GFN1-xTB (tight binding) predicts that a substitutional P dopant in Ge (site fraction 1/32) has a D(E) averaged from about 0.4 eV below to about 0.4 eV above EF of 0.205 states/eV per atom.
AM05 gives Nb₂CN in Pnnm a D(E) averaged from about 0.4 eV below to about 0.4 eV above EF of 0.413 states/eV per atom.
GGA-PBEsol gives MoGeSi in Pnma a D(E) averaged from about 0.4 eV below to about 0.4 eV above EF of 0.123 states/eV per atom.
GGA-PBEsol predicts that kesterite Cu₂NiSnSe₄ has a D(E) averaged from about 0.4 eV below to about 0.4 eV above EF of 0.593 states/eV per atom.
GGA-PBEsol predicts that La₂Zn₆Pb₃Si in P6̄m2 has a D(E) averaged from about 0.4 eV below to about 0.4 eV above EF of 0.484 states/eV per atom.
GGA-PBEsol gives a neutral N vacancy defect (next to 3 Hf and 3 Ti) in HfTi₂N₃ in P3̄m1 (supercell of 24 atoms) a D(E) averaged from about 0.4 eV below to about 0.4 eV above EF of 0.400 states/eV per atom.
GGA-PBEsol gives A15 Zr₃Au (remark: doubtful: the average over energy may be far from the value at the Fermi level itself, and can even change the other way) a D(E) averaged from about 0.4 eV below to about 0.4 eV above EF of 0.960 states/eV per atom.
GGA-PBEsol gives a Ca-on-Ba substitution in BaAlSi in P6̄m2 (site fraction 1/8) a D(E) averaged from about 0.4 eV below to about 0.4 eV above EF of 0.500 states/eV per atom.
optB88-vdW gives a neutral Ta vacancy defect in TaW₂N₃ in P6̄m2 (supercell of 24 atoms) a D(E) averaged from about 0.4 eV below to about 0.4 eV above EF of 0.321 states/eV per atom.
GGA-PBE predicts that Cl substituting for S in Ni3S2 in R32 (under -3% of biaxial strain in the (0001) plane, 25% Cl) has a D(E) averaged from about 0.4 eV below to about 0.4 eV above EF of 0.649 states/eV per atom.
r2SCAN meta-GGA gives a neutral H interstitial defect in CaB₃C₃ in R3m (supercell of 28 atoms) a D(E) averaged from about 0.4 eV below to about 0.4 eV above EF of 0.227 states/eV per atom.
SCAN gives TiOsP in P31m a D(E) averaged from about 0.4 eV below to about 0.4 eV above EF of 0.548 states/eV per atom.
GFN1-xTB (tight binding) predicts that a P-on-Si substitution (next to 1 C) in Si₇C in P4̄3m (site fraction 1/28) has a D(E) averaged from about 0.4 eV below to about 0.4 eV above EF of 0.230 states/eV per atom.
r2SCAN+rVV10 gives TaMoS₄ in Pmmn (remark: doubtful) a D(E) averaged from about 0.4 eV below to about 0.4 eV above EF of 0.380 states/eV per atom.
GGA-PBEsol gives a neutral Ga vacancy defect in Ru₃Ga in P6₃/mmc (supercell of 24 atoms) a D(E) averaged from about 0.4 eV below to about 0.4 eV above EF of 1.281 states/eV per atom.
PBE+D3(BJ) gives a neutral Se vacancy defect (site 2 of 3) in Hf₂TiSe₆ in P3̄m1 (supercell of 36 atoms) (remark: doubtful) a D(E) averaged from about 0.4 eV below to about 0.4 eV above EF of 0.308 states/eV per atom.
r2SCAN meta-GGA predicts that Ag₄B₃C in P6̄m2 has a D(E) averaged from about 0.4 eV below to about 0.4 eV above EF of 0.230 states/eV per atom.
RPBE gives GaAl in R3̄m a D(E) averaged from about 0.4 eV below to about 0.4 eV above EF of 0.411 states/eV per atom.
AM05 predicts that TaTi₃Si₄ in Pmmm has a D(E) averaged from about 0.4 eV below to about 0.4 eV above EF of 0.608 states/eV per atom.
DFT-LDA gives Ga₂NAs in R3m a D(E) averaged from about 0.4 eV below to about 0.4 eV above EF of 0.136 states/eV per atom.
GGA-PBE gives a neutral C vacancy defect (next to 2 Ta and 4 V) in Ta₂VC₃ in I4/mmm (supercell of 30 atoms) a D(E) averaged from about 0.4 eV below to about 0.4 eV above EF of 0.425 states/eV per atom.
GGA-PBE predicts that a neutral Al-on-B antisite in MoAlB MAB phase in Cmcm (30-atom cell) has a D(E) averaged from about 0.4 eV below to about 0.4 eV above EF of 0.221 states/eV per atom.
As measured, Mn0.50Zn0.50 (alloy, β1, CsCl type, Pm-3m) has an ordered moment of 3.4 μB (for Mn, canted, total Mn moment, neutron diffraction). r2SCAN meta-GGA predicts that MnZn in Pm3̄m has a D(E) averaged from about 0.4 eV below to about 0.4 eV above EF of 0.554 states/eV per atom, an electron spin polarization in an energy window around EF of -27.08 % and a largest single-site spin moment (m_max) of 3.270 μB.
PBEsol+D3(BJ) gives Mg in Fm3̄m a D(E) averaged from about 0.4 eV below to about 0.4 eV above EF of 0.466 states/eV per atom.